Computed values

1. trigonal Sr2Mg12Al7 (space group P-3): r2SCAN meta-GGA volume 22.5 Å3/atom